At the r2SCAN with HSE06 band edges level, a Ti vacancy defect in ordered Hf0.5Ti0.5O2 in P2/c (at the chemical potential limit most favorable to the defect) shows an energy of formation for net charge -3 with the electron chemical potential at the VBM of 12.13 eV and an energy of formation for net charge -4 with the electron chemical potential at the VBM of 14.00 eV.

According to r2SCAN+rVV10 with HSE06 band edges, a Se vacancy defect in ordered GeSe0.75S0.25 in P-1 (2i site at (0.3, 0.3, 0.35), under the growth conditions most favorable for the defect) (remark: further charges may be stable) has an energy of formation for net charge +2 with the electron chemical potential at the VBM of 0.95 eV, an energy of formation for net charge +1 with the electron chemical potential at the VBM of 1.61 eV, an energy of formation for net charge 0 with the electron chemical potential at the VBM of 1.88 eV, an energy of formation for net charge -1 with the electron chemical potential at the VBM of 2.69 eV and an energy of formation for net charge -2 with the electron chemical potential at the VBM of 3.59 eV.

At the r2SCAN+rVV10 with HSE06 band edges level, a Sn-on-Ti antisite defect in TiSnO3 in P2_1/m (at the chemical potential limit most favorable to the defect) (remark: further charges may be stable) shows an energy of formation for net charge 0 with the electron chemical potential at the VBM of 0.68 eV.

According to r2SCAN with HSE06 band edges, C at the P position in BeGeP2 in I-42d (at the chemical potential limit most favorable to the defect) has an energy of formation for net charge 0 with the electron chemical potential at the VBM of 2.64 eV and an energy of formation for net charge -1 with the electron chemical potential at the VBM of 2.70 eV.

At the r2SCAN with HSE06 band edges level, Zr at the La position in La2Ti2SiO9 in C2/m (4i site at (0.11, 0, 0.69), under the growth conditions most favorable for the defect) (remark: further charges may be stable) shows an energy of formation for net charge +1 with the electron chemical potential at the VBM of -2.72 eV.

According to r2SCAN with HSE06 band edges, N at the S position in AgZn3GaS5 in P1 (1a site (0.14, 0.52, 0.61), most favorable growth conditions for the defect) (remark: further charges may be stable) has an energy of formation for net charge +1 with the electron chemical potential at the VBM of 3.97 eV, an energy of formation for net charge 0 with the electron chemical potential at the VBM of 3.34 eV and an energy of formation for net charge -1 with the electron chemical potential at the VBM of 3.72 eV.

According to r2SCAN with HSE06 band edges, Li at the Zn position in ordered Cd0.2Zn0.8S in P3m1 (1b site (1/3, 2/3, 0.1), under the growth conditions most favorable for the defect) (remark: further charges may be stable) has an energy of formation for net charge +1 with the electron chemical potential at the VBM of 1.27 eV, an energy of formation for net charge 0 with the electron chemical potential at the VBM of 0.89 eV and an energy of formation for net charge -1 with the electron chemical potential at the VBM of 1.06 eV.

According to r2SCAN with HSE06 band edges, a Cu-on-Ag antisite defect in AgCu2AsS4 in I-42m (at the chemical potential limit most favorable to the defect) has an energy of formation for net charge 0 with the electron chemical potential at the VBM of 0.20 eV.